Simulation summary

When bis(cyclopentadienyl)dihydridomolybdenum adsorbed on a full inhibitor layer of acetic acid (bound by AcOH → C2H3O2* + ½ H2; 7.4 per nm²), less one molecule per cell, on clean tungsten (110) surface (surface cell area 1.48 nm², p = 10 Pa) is calculated with transition-state theory on optB88-vdW//r²SCAN+rVV10 (remark: not checked against measurements; with estimated vibrations), the log10 of the equilibrium fractional coverage by the intact molecule, ignoring reactions (250 °C) is -8.6. We ran HSE06-D3(BJ)//r²SCAN+rVV10 on the reaction CH3* + H* → CH4(g) (recombinative desorption) at the two atoms of one dimer (Si-CH3 and Si-H) on otherwise H-terminated Si(001)-(2×1) (2.36 nm² slab cell) (remark: not checked against measurements) and found that its reaction energy (to the separated products) is 1.98 eV, its reaction energy (to the adsorbed products, before desorption) is 1.78 eV and its desorption energy of the gaseous product is 0.20 eV. We ran HSE06 hybrid DFT on polar orthorhombic Hf0.5Zr0.5O2 containing Ge on 6.25% of cation sites and uncompensated V_O on 1.56% of O sites (zero stress, single Hf15Zr15Ge2O63 SQS, single domain, axis 1 ∥ long axis, axis 3 ∥ P (fluorite reference)) (remark: not checked against measurements) and found that its piezoelectric constant e33 is -1.43 C/m², its piezoelectric constant e31 is -1.96 C/m², its piezoelectric constant e32 is -1.51 C/m², its piezoelectric constant e15 is -0.49 C/m² and its piezoelectric constant e24 is 0.66 C/m². When the reaction Al* + 3 F* + Ga(NMe2)3(g) → Al vacancy + AlF2(NMe2)(g) + GaF(NMe2)2(g) at a top Al atom (originally bonded to 5 F) on amorphous AlF3 (1.39 nm² cell) is calculated with rev-vdW-DF2//r²SCAN+rVV10 (remark: r2SCAN+rVV10 missed its lab check on which materials etch; one site of one small amorphous model), the overall reaction energy per atom removed is 3.84 eV. We ran r2SCAN meta-GGA on SrNi12B6 in R-3m and found that its lattice constant a (hexagonal axes) is 9.516 Å and its lattice constant c (hexagonal axes) is 7.367 Å. When the reaction Mg-O + H2O → Mg-OH + H-O of one molecule with one Mg-O bond in amorphous MgAl2O4 (at one 2.2 Å bond picked as typical, with the attacked Mg bonded to 5 O, and the leaving O to 2 Al and 2 Mg at angles of 90°, 95° and 106° to the bond) is calculated with r²SCAN on r²SCAN+rVV10 geometries (remark: the same calculation in r2SCAN+rVV10 missed its lab check on reaction energies; a learned potential made the glass; other bonds change too; the search is unsure in glasses with a metal), the reaction energy (from the free gas and the empty glass, negative if favourable) is 0.52 eV. We ran r2SCAN meta-GGA on a Si dangling bond (backed by three Si, a model of the Pb1 centre) with added F near the interface of Si4O5N2 on (001)-oriented Si (1.1 Å from interface 2 on the Si side) (remark: one site in one model; the site was built around H, so may be tight; a lower structure may be missing; not checked against measurements) and found that its passivation reaction energy (negative if exothermic) exchanging atoms with F2 molecules (Fermi level at mid-gap of Si) is -4.63 eV and its passivation reaction energy (negative if exothermic) from HF, releasing 1/2 H2 (Fermi level at mid-gap of Si) is -1.81 eV. When an In atom (with a share of the trapped electrons; neighbours O at 2.12, 2.13, 2.25, 2.28 and 2.37 Å; nearest metal In at 2.80 Å; 2.38 Å from the defect) at an O vacancy holding one H (charge -1; as H on metal; the missing O was bonded to 2 In and 1 Zn; nearest metals In at 1.4 Å, In at 2.4 Å, Zn at 2.6 Å, Ga at 3.1 Å and In at 3.7 Å) in low-density amorphous structure of InGaZnO4 at 4.75 grams per cubic centimetre is calculated with HSE06 ΔSCF on r²SCAN geometries (remark: not checked against measurements; a learned potential made the glass; metals trap two of the electrons, and in HSE06 such forms are almost never as stable as charge +1; without the cell's charged background, about 0.2 eV higher per unit of positive charge), the core-level In 3d binding-energy shift (relative to its element's mean in the defect-free film) is -0.35 eV.